Simulation summary

Task: estimate the r2SCAN result for HfNbB4 (P6/mmm).
Answer: phonon-limited resistivity at 300 K along the best direction in r2SCAN 6.38 μΩ cm, ratio of the highest to the lowest resistivity by direction in r2SCAN 1.21, phonon-limited resistivity at 77 K by Ziman's formula in r2SCAN 0.49 μΩ cm, rise of the phonon-limited resistivity with temperature at 300 K in r2SCAN 0.485 % per K, Drude lifetime of the electrons at 300 K in r2SCAN 14.6 fs and plasma energy in r2SCAN 7.03 eV

Q: What does r2SCAN give for Tb2MgNi6Al7Si2 (Cmmm)?
A: The phonon-limited resistivity at 300 K along the best direction in r2SCAN is 7.78 μΩ cm, the ratio of the highest to the lowest resistivity by direction in r2SCAN is 2.65, the phonon-limited resistivity at 77 K by Ziman's formula in r2SCAN is 1.53 μΩ cm, the rise of the phonon-limited resistivity with temperature at 300 K in r2SCAN is 0.387 % per K, the Drude lifetime of the electrons at 300 K in r2SCAN is 19.8 fs and the plasma energy in r2SCAN is 4.35 eV.